First-principles data

Li6AsO5I (space group F-43m)
functional: HSE06
computed E_g: 5.34 eV

Sr₂FeO₂F₂ (space group I4/mmm), -1.2% uniaxial deformation along [110]
functional: r2SCAN
net magnetic moment μ: 0.54 μ_B/atom

ordered AlAs₀.₅Sb₀.₅ (space group Pmn2₁), under an applied pressure of 6 GPa
functional: PBEsol
atomic volume: 23.9 Å³/atom

ordered Rb₀.₅Li₀.₅I (space group Immm)
functional: r2SCAN
crystal density: 3.587 g/cm3
mean nearest-neighbor separation: 2.992 Å
lattice parameter a: 4.670 Å
cell parameter along the b axis: 8.236 Å
c lattice constant: 16.67 Å
mean separation ⟨d⟩ between rubidium and its 16 closest neighbors: 4.261 Å

TaHfCN (space group R3m)
functional: r2SCAN
enthalpy of formation: -1.26 eV atom⁻¹

GaB₂Sb₃ (space group P3m1)
functional: r2SCAN+D4
average DOS within approximately ±0.2 eV of the Fermi level: 0.062 states/eV per atom

Ca2PF (space group Pmmn)
functional: PET-MAD-S 1.6 (machine-learned potential)
atomic volume: 21.4 Å³/atom

GaAlNP (space group Pmc2₁), under an applied pressure of 3 GPa
functional: r2SCAN
lattice parameter a: 3.485 Å
cell parameter along the b axis: 6.002 Å
c lattice constant: 5.647 Å
crystal density: 3.985 g/cm3
mean nearest-neighbor separation: 2.028 Å
shortest center-to-vertex distance in the Al coordination polyhedron: 1.886 Å

TiZrSnSe₆ (space group R3)
functional: rVV10
atomic volume: 25.4 Å³/atom

Na₂HfF₆ (space group P-62m)
functional: PBEsol
VRH shear modulus G: 29.66 GPa
Young's modulus E in the Hill approximation: 77.16 GPa
C11: 102.0 GPa
C12: 50.65 GPa
C13: 30.41 GPa

TiMoS₃Se (space group P3m1), +1.5% uniaxial deformation along [11-20]
functional: r2SCAN+D3(BJ)
atomic volume: 19.2 Å³/atom

CoPdCu₂N (space group P4/mmm), (001) biaxial strain, ε = -4.5%
functional: r2SCAN
highest spin moment of any atom: 1.726 μB

Sc₂C (space group R-3m)
functional: PBEsol
atomic volume: 17.3 Å³/atom

PtCdAg₂ (space group P-6m2)
functional: r2SCAN+SOC
remark: doubtful: it includes the strain energy of another functional's geometry
enthalpy of formation: -0.01 eV atom⁻¹

Mn₅Os (space group Cmmm)
functional: vdW-DF
remark: doubtful: it includes the strain energy of another functional's geometry
enthalpy of formation: 0.11 eV atom⁻¹

SiO₂ (space group C2), +0.75% uniaxial deformation along [100]
functional: CHGNet 0.3.0 (machine-learned potential)
strain energy per atom: 0.165 meV/atom
stress along the uniaxial loading direction (positive for tension): 0.408 GPa

CsRbLi3Br5 (space group Cm)
functional: BEEF-vdW
electron effective mass: 0.39 m_0

AgH₄MoNSe₄ (space group I-4)
functional: HSE06+D3
remark: without LO-TO splitting
maximum zone-center phonon frequency (no LO-TO splitting): 3403 1/cm

ScPt₂Si₂ (space group C2/m)
functional: HSE12
average DOS within approximately ±0.2 eV of the Fermi level: 0.224 states/eV per atom

LuCoH6 (space group R-3m), +1.5% biaxial strain in the (0001) plane
functional: r2SCAN
lattice parameter a: 4.263 Å
c lattice constant: 10.87 Å
crystal density: 6.990 g/cm3
mean nearest-neighbor separation: 1.606 Å
shortest center-to-vertex distance in the Lu coordination polyhedron: 2.345 Å
largest Lu–ligand distance in the first coordination shell: 2.345 Å

PbSiTe3 (space group P-31m)
functional: BEEF-vdW
enthalpy of formation: -0.16 eV atom⁻¹

BeInAlSe4 (space group I-4)
functional: LDA
atomic volume: 23.0 Å³/atom

ScGaAl₂N₄ (space group Cm), uniaxial strain ∥ [001]: -3%, transverse dimensions constant
functional: HSE06+BSE
refractive index n at 589 nm with electron-hole interaction: 2.413

Mg₂Cd₃Se₃Te₂ (space group R3m)
functional: PBEsol
atomic volume: 29.8 Å³/atom